DFT results

r2SCAN on r2SCAN+rVV10 geometries run on freestanding (101)-oriented ZrO₂ thin film 6 cation layers thick, cut from the ferroelectric orthorhombic Pca2_1 phase, polar along c, each face carrying 3 H₂O per 37 Å² cell, with 1 H⁺ fewer on the positive face and 1 more on the negative face (remark: not checked against measurements; the bare film is only metastable) finished: change in total energy per cell when the adsorbate-free film takes up H₂O (negative if stabilizing) = -9.109 eV
rev-vdW-DF2 run on clean hexagonal La₂O₃(0001), ordered monolayer of the thiol C12H26S (R-SH → RS* + H*, R = dodecyl, H* on a surface anion), areal density 4.99 nm⁻², 2-molecule supercell (remark: this kind of calculation missed its lab check; includes a rearrangement of the surface) finished: monolayer thickness (top atom of the uncoated surface to top atom of the molecules, excluding H) = 16.2 Å